Relaxed structures from a DFT study of Al(iPr-amd)(CH3)2 adsorbed on Co(0001)

They can include metastable forms and reference structures, such as a clean host or a free molecule. Learned potentials proposed many of the starting structures, and made any amorphous part.

A slab (AlC10Co100H23N2, net moment 164.5 μB), relaxed in rev-vdW-DF2 with the first 50 atoms held:
136
Lattice="12.3913 0 0 -6.1956 10.7311 0 0 0 25" pbc="T T F"
Co 0 1.431 6
Co 2.478 1.431 6
Co 4.956 1.431 6
Co 7.435 1.431 6
Co 9.913 1.431 6
Co -1.239 3.577 6
Co 1.239 3.577 6
Co 3.717 3.577 6
Co 6.196 3.577 6
Co 8.674 3.577 6
Co -2.478 5.723 6
Co 0 5.723 6
Co 2.478 5.723 6
Co 4.957 5.723 6
Co 7.435 5.723 6
Co -3.717 7.87 6
Co -1.239 7.87 6
Co 1.239 7.87 6
Co 3.717 7.87 6
Co 6.196 7.87 6
Co -4.957 10.016 6
Co -2.478 10.016 6
Co 0 10.016 6
Co 2.478 10.016 6
Co 4.957 10.016 6
Co 1.239 0.715 8.001
Co 3.717 0.715 8.001
Co 6.196 0.715 8.001
Co 8.674 0.715 8.001
Co 11.152 0.715 8.001
Co 0 2.862 8.001
Co 2.478 2.862 8.001
Co 4.957 2.862 8.001
Co 7.435 2.862 8.001
Co 9.913 2.862 8.001
Co -1.239 5.008 8.001
Co 1.239 5.008 8.001
Co 3.717 5.008 8.001
Co 6.196 5.008 8.001
Co 8.674 5.008 8.001
Co -2.478 7.154 8.001
Co 0 7.154 8.001
Co 2.478 7.154 8.001
Co 4.957 7.154 8.001
Co 7.435 7.154 8.001
Co -3.717 9.3 8.001
Co -1.239 9.3 8.001
Co 1.239 9.3 8.001
Co 3.717 9.3 8.001
Co 6.196 9.3 8.001
Co -0.002 1.433 10.037
Co 2.485 1.43 10.049
Co 7.435 1.43 10.043
Co 9.911 1.433 10.045
Co -1.24 3.578 10.044
Co 1.238 3.577 10.042
Co 3.717 3.579 10.041
Co 6.196 3.578 10.043
Co 8.673 3.577 10.044
Co -2.479 5.725 10.039
Co -0.002 5.726 10.044
Co 2.477 5.725 10.043
Co 4.955 5.725 10.044
Co 7.435 5.726 10.044
Co 1.239 7.87 10.044
Co 3.718 7.869 10.05
Co -4.948 10.014 10.038
Co 2.478 10.014 10.048
Co 4.952 10.02 10.032
Co 4.95 1.429 10.051
Co -3.724 7.876 10.056
Co -1.24 7.878 10.052
Co 6.193 7.866 10.055
Co -2.48 10.015 10.068
Co -0.005 10.011 10.053
Co 1.212 0.728 11.961
Co 3.717 0.724 12.04
Co 6.219 0.731 11.972
Co 8.677 0.713 11.99
Co 11.147 0.712 11.979
Co -0.002 2.867 11.985
Co 2.476 2.865 11.977
Co 4.955 2.865 11.98
Co 7.432 2.865 11.986
Co 9.912 2.861 11.985
Co -1.236 5.008 11.983
Co 1.235 5.011 11.983
Co 3.716 5.008 11.978
Co 6.193 5.005 11.979
Co 8.667 5.004 11.977
Co -2.481 7.13 11.969
Co 0.001 7.156 11.983
Co 2.475 7.159 11.984
Co 4.957 7.156 12.015
Co 7.424 7.155 12.008
Co -3.726 9.301 12.043
Co -1.238 9.298 12.039
Co 1.242 9.298 11.985
Co 3.724 9.301 11.994
Co 6.191 9.306 11.965
C -2.46 10.043 13.641
H 3.744 0.351 14.059
H -3.351 9.543 14.089
H -1.566 9.531 14.074
Al 6.168 8.246 14.221
H 3.635 4.667 14.541
H -3.153 7.104 14.529
H 8.694 4.619 14.557
H 3.128 7.165 14.611
N 7.285 6.877 15.049
N 5.086 6.88 15.072
H -5.414 10.609 15.055
H 5.217 10.463 15.171
H -2.165 5.123 15.299
H 2.128 5.163 15.339
C 6.162 9.913 15.305
C 3.225 5.201 15.417
C 9.132 5.176 15.403
C -3.701 6.643 15.378
C 3.686 6.662 15.428
C 6.19 6.303 15.576
H 6.225 4.218 16.059
H 3.515 4.647 16.321
H 8.861 4.657 16.333
H 6.256 9.633 16.37
C 6.197 5.189 16.581
C -3.285 7.396 16.647
H -3.542 8.463 16.57
C 3.315 7.382 16.73
H 3.584 8.446 16.673
H -2.198 7.311 16.8
H 2.232 7.307 16.909
H 5.299 5.217 17.205
H 7.077 5.252 17.23
H -3.787 6.988 17.538
H 3.834 6.942 17.596

A slab (AlC10Co100H23N2, net moment 165.4 μB), relaxed in rev-vdW-DF2 with the first 50 atoms held:
136
Lattice="12.3913 0 0 -6.1956 10.7311 0 0 0 25" pbc="T T F"
Co 0 1.431 6
Co 2.478 1.431 6
Co 4.956 1.431 6
Co 7.435 1.431 6
Co 9.913 1.431 6
Co -1.239 3.577 6
Co 1.239 3.577 6
Co 3.717 3.577 6
Co 6.196 3.577 6
Co 8.674 3.577 6
Co -2.478 5.723 6
Co 0 5.723 6
Co 2.478 5.723 6
Co 4.957 5.723 6
Co 7.435 5.723 6
Co -3.717 7.87 6
Co -1.239 7.87 6
Co 1.239 7.87 6
Co 3.717 7.87 6
Co 6.196 7.87 6
Co -4.957 10.016 6
Co -2.478 10.016 6
Co 0 10.016 6
Co 2.478 10.016 6
Co 4.957 10.016 6
Co 1.239 0.715 8.001
Co 3.717 0.715 8.001
Co 6.196 0.715 8.001
Co 8.674 0.715 8.001
Co 11.152 0.715 8.001
Co 0 2.862 8.001
Co 2.478 2.862 8.001
Co 4.957 2.862 8.001
Co 7.435 2.862 8.001
Co 9.913 2.862 8.001
Co -1.239 5.008 8.001
Co 1.239 5.008 8.001
Co 3.717 5.008 8.001
Co 6.196 5.008 8.001
Co 8.674 5.008 8.001
Co -2.478 7.154 8.001
Co 0 7.154 8.001
Co 2.478 7.154 8.001
Co 4.957 7.154 8.001
Co 7.435 7.154 8.001
Co -3.717 9.3 8.001
Co -1.239 9.3 8.001
Co 1.239 9.3 8.001
Co 3.717 9.3 8.001
Co 6.196 9.3 8.001
Co -0.002 1.433 10.046
Co 2.477 1.431 10.047
Co 4.955 1.431 10.048
Co 7.432 1.431 10.048
Co 9.91 1.432 10.045
Co -1.24 3.578 10.046
Co 1.237 3.578 10.045
Co 3.716 3.576 10.043
Co 6.195 3.577 10.044
Co 8.671 3.578 10.042
Co -2.478 5.725 10.044
Co -0.002 5.726 10.047
Co 2.475 5.726 10.043
Co 4.954 5.724 10.04
Co -1.242 7.872 10.047
Co 1.236 7.872 10.047
Co 3.715 7.872 10.044
Co -4.957 10.019 10.044
Co -2.48 10.015 10.047
Co -0.002 10.017 10.049
Co 2.474 10.017 10.048
Co 4.954 10.017 10.042
Co 7.433 5.738 10.06
Co -3.731 7.864 10.061
Co 6.206 7.864 10.06
Co 1.237 0.722 11.989
Co 3.717 0.721 11.992
Co 6.193 0.716 11.992
Co 8.67 0.717 11.989
Co 11.148 0.723 11.986
Co -0.001 2.865 11.991
Co 2.475 2.862 11.985
Co 4.951 2.858 11.989
Co 7.433 2.861 11.986
Co 9.914 2.86 11.986
Co -1.238 5.007 11.988
Co 1.235 5.01 11.985
Co 3.71 5.007 11.975
Co 6.181 4.994 11.974
Co 8.681 4.995 11.971
Co -2.466 7.156 11.98
Co 0.001 7.156 11.992
Co 2.469 7.157 11.989
Co 4.934 7.154 11.974
Co -3.713 9.315 11.981
Co -1.239 9.304 11.991
Co 1.235 9.303 11.992
Co 3.712 9.305 11.986
Co 6.185 9.319 11.972
Co 7.434 7.157 12.076
H 6.783 6.797 13.85
H 8.478 6.713 14.593
C 7.49 7.196 14.636
H 7.584 8.291 14.596
H 7.739 3.759 14.676
H 4.66 9.162 14.675
H 5.37 3.035 14.834
H 3.322 3.796 14.843
H 2.438 5.347 14.845
H 2.83 7.493 14.839
H 7.615 2.16 15.45
C 3.135 4.716 15.414
H 3.223 9.871 15.451
C 7.374 3.227 15.571
C 4.017 9.12 15.572
C 5.872 3.429 15.746
C 4.411 5.442 15.7
C 3.425 7.725 15.75
N 5.61 4.857 15.854
N 4.52 6.771 15.856
Al 6.413 6.581 16.213
H 7.921 3.608 16.449
H 2.643 4.434 16.36
H 4.626 9.397 16.449
H 5.565 1.577 16.845
H 1.677 8.407 16.85
C 5.355 2.651 16.961
C 2.494 7.678 16.966
H 4.27 2.77 17.091
H 2.044 6.684 17.097
H 5.852 3.006 17.877
H 3.055 7.925 17.881
C 7.082 6.961 18.017
H 8.073 6.51 18.189
H 7.193 8.043 18.192
H 6.403 6.57 18.792

A slab (AlC10Co100H23N2, net moment 165.4 μB), relaxed in rev-vdW-DF2 with the first 50 atoms held:
136
Lattice="12.3913 0 0 -6.1956 10.7311 0 0 0 25" pbc="T T F"
Co 0 1.431 6
Co 2.478 1.431 6
Co 4.956 1.431 6
Co 7.435 1.431 6
Co 9.913 1.431 6
Co -1.239 3.577 6
Co 1.239 3.577 6
Co 3.717 3.577 6
Co 6.196 3.577 6
Co 8.674 3.577 6
Co -2.478 5.723 6
Co 0 5.723 6
Co 2.478 5.723 6
Co 4.957 5.723 6
Co 7.435 5.723 6
Co -3.717 7.87 6
Co -1.239 7.87 6
Co 1.239 7.87 6
Co 3.717 7.87 6
Co 6.196 7.87 6
Co -4.957 10.016 6
Co -2.478 10.016 6
Co 0 10.016 6
Co 2.478 10.016 6
Co 4.957 10.016 6
Co 1.239 0.715 8.001
Co 3.717 0.715 8.001
Co 6.196 0.715 8.001
Co 8.674 0.715 8.001
Co 11.152 0.715 8.001
Co 0 2.862 8.001
Co 2.478 2.862 8.001
Co 4.957 2.862 8.001
Co 7.435 2.862 8.001
Co 9.913 2.862 8.001
Co -1.239 5.008 8.001
Co 1.239 5.008 8.001
Co 3.717 5.008 8.001
Co 6.196 5.008 8.001
Co 8.674 5.008 8.001
Co -2.478 7.154 8.001
Co 0 7.154 8.001
Co 2.478 7.154 8.001
Co 4.957 7.154 8.001
Co 7.435 7.154 8.001
Co -3.717 9.3 8.001
Co -1.239 9.3 8.001
Co 1.239 9.3 8.001
Co 3.717 9.3 8.001
Co 6.196 9.3 8.001
Co -0.001 1.433 10.047
Co 2.476 1.433 10.046
Co 9.911 1.434 10.042
Co -1.24 3.579 10.048
Co 1.236 3.579 10.048
Co 3.715 3.577 10.046
Co 6.193 3.58 10.044
Co 8.672 3.578 10.045
Co -2.48 5.723 10.047
Co -0.002 5.723 10.048
Co 2.475 5.723 10.045
Co 4.955 5.725 10.045
Co 7.434 5.725 10.047
Co -3.72 7.87 10.046
Co -1.239 7.87 10.043
Co 1.234 7.871 10.044
Co 3.716 7.871 10.043
Co 6.195 7.871 10.047
Co -4.959 10.018 10.048
Co -2.483 10.017 10.042
Co 2.477 10.016 10.041
Co 4.956 10.017 10.045
Co 4.965 1.426 10.06
Co 7.421 1.426 10.06
Co -0.003 10.031 10.06
Co 1.232 0.718 11.991
Co 3.699 0.717 11.977
Co 8.688 0.717 11.972
Co 11.155 0.717 11.985
Co -0.003 2.865 11.992
Co 2.471 2.866 11.99
Co 4.946 2.877 11.98
Co 7.441 2.879 11.976
Co 9.913 2.865 11.988
Co -1.241 5.008 11.992
Co 1.236 5.008 11.989
Co 3.713 5.013 11.987
Co 6.193 5.016 11.988
Co 8.673 5.013 11.991
Co -2.485 7.151 11.986
Co -0.003 7.151 11.991
Co 2.478 7.152 11.981
Co 4.956 7.157 11.986
Co 7.431 7.157 11.992
Co -3.725 9.301 11.986
Co -1.252 9.288 11.972
Co 1.245 9.289 11.974
Co 3.72 9.302 11.981
Co 6.192 9.302 11.993
Co 6.19 0.722 12.073
H 6.61 0.213 13.874
H 4.992 0.818 14.55
C 6.088 0.866 14.633
H 6.44 1.908 14.6
H 2.188 6.828 14.747
H -0.028 7.088 14.658
H -1.85 8.78 14.742
H 9.391 1.511 14.794
H 3.65 7.85 14.825
H 4.174 9.961 14.862
H -2.419 7.2 15.326
C 2.744 7.547 15.367
H 11.011 1.537 15.528
C -1.737 8.034 15.546
C -0.293 7.548 15.64
C 9.98 1.178 15.665
C 1.896 8.731 15.712
C 3.749 10.389 15.797
N 0.562 8.702 15.868
N 2.359 9.973 15.921
Al 0.559 10.599 16.243
H 3.055 7.027 16.288
H -0.811 5.625 16.509
H -2.049 8.497 16.498
H 9.565 1.652 16.571
C -0.15 6.478 16.727
H 0.878 6.097 16.796
H 5.646 10.246 16.851
C 4.603 9.92 16.979
H 4.599 8.825 17.074
H -0.429 6.895 17.707
H 4.217 10.347 17.918
C 6.25 0.506 18.027
H 5.156 0.518 18.162
H 6.603 1.534 18.209
H 0.477 10.599 18.819

A slab (AlC10Co100H23N2, net moment 163.6 μB), relaxed in rev-vdW-DF2 with the first 50 atoms held:
136
Lattice="12.3913 0 0 -6.1956 10.7311 0 0 0 25" pbc="T T F"
Co 0 1.431 6
Co 2.478 1.431 6
Co 4.956 1.431 6
Co 7.435 1.431 6
Co 9.913 1.431 6
Co -1.239 3.577 6
Co 1.239 3.577 6
Co 3.717 3.577 6
Co 6.196 3.577 6
Co 8.674 3.577 6
Co -2.478 5.723 6
Co 0 5.723 6
Co 2.478 5.723 6
Co 4.957 5.723 6
Co 7.435 5.723 6
Co -3.717 7.87 6
Co -1.239 7.87 6
Co 1.239 7.87 6
Co 3.717 7.87 6
Co 6.196 7.87 6
Co -4.957 10.016 6
Co -2.478 10.016 6
Co 0 10.016 6
Co 2.478 10.016 6
Co 4.957 10.016 6
Co 1.239 0.715 8.001
Co 3.717 0.715 8.001
Co 6.196 0.715 8.001
Co 8.674 0.715 8.001
Co 11.152 0.715 8.001
Co 0 2.862 8.001
Co 2.478 2.862 8.001
Co 4.957 2.862 8.001
Co 7.435 2.862 8.001
Co 9.913 2.862 8.001
Co -1.239 5.008 8.001
Co 1.239 5.008 8.001
Co 3.717 5.008 8.001
Co 6.196 5.008 8.001
Co 8.674 5.008 8.001
Co -2.478 7.154 8.001
Co 0 7.154 8.001
Co 2.478 7.154 8.001
Co 4.957 7.154 8.001
Co 7.435 7.154 8.001
Co -3.717 9.3 8.001
Co -1.239 9.3 8.001
Co 1.239 9.3 8.001
Co 3.717 9.3 8.001
Co 6.196 9.3 8.001
Co 4.952 1.428 10.038
Co 7.439 1.427 10.045
Co 9.914 1.426 10.047
Co -1.235 3.579 10.035
Co 1.241 3.569 10.05
Co 3.709 3.577 10.044
Co 6.195 3.58 10.035
Co 8.671 3.584 10.036
Co -2.478 5.727 10.044
Co 0.002 5.723 10.042
Co 2.476 5.722 10.041
Co 4.955 5.722 10.041
Co 7.435 5.726 10.042
Co -3.716 7.873 10.04
Co -1.239 7.869 10.045
Co 1.239 7.868 10.042
Co 3.716 7.867 10.035
Co 6.194 7.867 10.021
Co -4.948 10.034 10.044
Co -2.477 10.019 10.045
Co -0.002 10.013 10.038
Co 2.472 10.022 10.039
Co 4.955 10.033 10.047
Co -0.008 1.411 10.088
Co 2.468 1.429 10.072
Co 6.217 9.28 11.933
Co 3.731 0.712 12.014
Co 6.193 0.711 11.966
Co 8.661 0.715 12.015
Co -0.016 2.876 11.978
Co 2.481 2.869 12.03
Co 4.982 2.882 11.956
Co 7.425 2.879 11.97
Co 9.912 2.906 11.957
Co -1.236 5.022 11.982
Co 1.241 5.009 11.98
Co 3.716 5.014 11.977
Co 6.195 5.019 11.984
Co 8.67 5.023 11.984
Co 2.473 7.147 11.983
Co -2.478 7.156 11.989
Co -0.001 7.152 11.99
Co 4.963 7.155 11.98
Co 7.429 7.158 11.979
Co -3.723 9.278 11.981
Co -1.237 9.298 11.978
Co 1.232 9.289 11.973
Co 3.722 9.263 11.955
Co 1.226 0.698 12.119
Co 11.07 0.735 12.108
C 2.668 1.504 13.624
H 8.736 0.834 13.782
C 9.889 0.881 13.865
H 3.597 0.998 14
H 2.707 2.551 14.025
Al 5.766 10.431 14.008
H 1.827 1 14.146
H 5.048 7.364 14.242
H 10.06 1.864 14.335
H 9.955 0.129 14.688
H 0.55 2.814 14.954
C 5.122 7.622 15.326
N 5.43 9.047 15.31
H 7.206 7.015 15.42
H 2.974 7.931 15.434
H 6.041 5.694 15.642
H -1.052 2.872 15.719
H 3.493 6.259 15.741
N -0.006 0.317 15.821
C 0.023 2.766 15.919
C 6.244 6.748 15.884
C 3.746 7.316 15.92
H 2.477 1.494 16.306
C 5.852 9.836 16.303
H 0.341 3.633 16.517
C 0.326 1.466 16.664
H 6.342 6.83 16.977
H 3.707 7.497 17.006
C 1.779 1.421 17.152
H -0.33 1.443 17.556
H 1.995 0.487 17.69
C 5.942 9.448 17.748
H 1.978 2.261 17.834
H 5.231 8.651 17.988
H 6.956 9.081 17.968
H 5.752 10.31 18.399

A slab (AlC10Co100H23N2, net moment 164.5 μB), relaxed in rev-vdW-DF2 with the first 50 atoms held:
136
Lattice="12.3913 0 0 -6.1956 10.7311 0 0 0 25" pbc="T T F"
Co 0 1.431 6
Co 2.478 1.431 6
Co 4.956 1.431 6
Co 7.435 1.431 6
Co 9.913 1.431 6
Co -1.239 3.577 6
Co 1.239 3.577 6
Co 3.717 3.577 6
Co 6.196 3.577 6
Co 8.674 3.577 6
Co -2.478 5.723 6
Co 0 5.723 6
Co 2.478 5.723 6
Co 4.957 5.723 6
Co 7.435 5.723 6
Co -3.717 7.87 6
Co -1.239 7.87 6
Co 1.239 7.87 6
Co 3.717 7.87 6
Co 6.196 7.87 6
Co -4.957 10.016 6
Co -2.478 10.016 6
Co 0 10.016 6
Co 2.478 10.016 6
Co 4.957 10.016 6
Co 1.239 0.715 8.001
Co 3.717 0.715 8.001
Co 6.196 0.715 8.001
Co 8.674 0.715 8.001
Co 11.152 0.715 8.001
Co 0 2.862 8.001
Co 2.478 2.862 8.001
Co 4.957 2.862 8.001
Co 7.435 2.862 8.001
Co 9.913 2.862 8.001
Co -1.239 5.008 8.001
Co 1.239 5.008 8.001
Co 3.717 5.008 8.001
Co 6.196 5.008 8.001
Co 8.674 5.008 8.001
Co -2.478 7.154 8.001
Co 0 7.154 8.001
Co 2.478 7.154 8.001
Co 4.957 7.154 8.001
Co 7.435 7.154 8.001
Co -3.717 9.3 8.001
Co -1.239 9.3 8.001
Co 1.239 9.3 8.001
Co 3.717 9.3 8.001
Co 6.196 9.3 8.001
Co -0.001 1.431 10.039
Co 4.949 1.425 10.038
Co 7.436 1.431 10.038
Co 9.912 1.432 10.044
Co -1.241 3.578 10.043
Co 1.24 3.575 10.043
Co 6.2 3.58 10.032
Co 8.674 3.578 10.046
Co -2.482 5.724 10.043
Co -0.002 5.724 10.043
Co 2.479 5.724 10.044
Co 4.954 5.723 10.049
Co 7.432 5.725 10.048
Co 1.239 7.869 10.041
Co 3.718 7.871 10.043
Co 6.194 7.87 10.044
Co -0.007 10.012 10.049
Co 2.477 10.017 10.042
Co 4.957 10.017 10.043
Co 2.485 1.433 10.056
Co 3.713 3.582 10.054
Co -3.721 7.877 10.053
Co -1.241 7.877 10.05
Co -4.951 10.013 10.052
Co -2.481 10.018 10.068
Co 1.215 0.73 11.967
Co 3.721 0.724 12.043
Co 6.215 0.735 11.963
Co 8.675 0.716 11.985
Co 11.146 0.713 11.983
Co -0.004 2.87 11.976
Co 2.482 2.872 12.011
Co 4.96 2.864 11.963
Co 7.43 2.869 11.98
Co 9.909 2.863 11.985
Co -1.24 5.009 11.985
Co 1.233 5.012 11.978
Co 3.716 5.009 12.014
Co 6.188 5.002 11.994
Co 8.665 5.007 11.991
Co -2.483 7.126 11.972
Co -0.001 7.155 11.979
Co 2.475 7.156 11.977
Co 4.959 7.156 11.983
Co 7.427 7.153 11.986
Co -3.724 9.299 12.044
Co -1.235 9.299 12.035
Co 1.239 9.302 11.976
Co 3.718 9.303 11.983
Co 6.193 9.3 11.984
C -2.473 9.988 13.64
H 3.733 0.279 14.087
H -3.366 9.469 14.072
H -1.58 9.463 14.061
Al 4.082 3.431 14.22
H 1.551 1.351 14.537
H -0.327 3.068 14.55
H 2.244 7.426 14.544
H 4.663 6.611 14.586
N 2.333 3.159 15.044
H 5.707 1.549 15.079
N 3.439 5.06 15.056
H 6.476 3.14 15.173
H -0.659 1.495 15.303
C 5.522 2.608 15.316
H 3.443 8.48 15.322
C 1.426 2.063 15.38
C -0.064 2.416 15.401
C 3.956 6.381 15.409
C 2.925 7.513 15.409
C 2.387 4.397 15.564
H 0.571 5.425 16.041
H -0.379 2.919 16.326
H 2.313 7.544 16.323
H 5.236 2.683 16.381
H 2.919 1.022 16.582
C 1.419 4.956 16.566
H 5.563 5.573 16.638
C 1.867 1.335 16.656
C 4.776 6.338 16.703
H 1.248 0.439 16.817
H 5.255 7.313 16.88
H 1.025 4.166 17.213
H 1.898 5.715 17.191
H 1.766 1.982 17.541
H 4.143 6.107 17.574
